First-principles data

compound & case & functional & remark & log10 of the net rate per site in s⁻¹, ignoring competing reactions (150 °C) & log10 of the net rate per site in s⁻¹, ignoring competing reactions (250 °C) & log10 of the net rate per site in s⁻¹, ignoring competing reactions (350 °C) \\
\hline
amorphous HfO$_{2}$ with 6.7×10¹⁴ OH/cm² & reaction [C8H17O3P]H* + Hf(NMe2)4 → [C8H17O3P]Hf(NMe2)3* + HNMe2 (Hf(NMe2)4 = tetrakis(dimethylamido)hafnium) at a full inhibitor layer of octylphosphonic acid (bound by OctPO3H2 + OH* → PC8H17O3* + H* + H2O; 5.0 per nm²), less one molecule per cell,, 1.19 nm² cell, gas at 10 Pa & transition-state theory on HSE06-D3(BJ)//r2SCAN+rVV10 & not checked against measurements; from a constrained structure, not a true saddle; one patch of a glass that a learned potential made; the final products' energy is unknown; the reference layer relaxed to a lower form; with estimated vibrations & -57.8 & -48.2 & -41.7 \\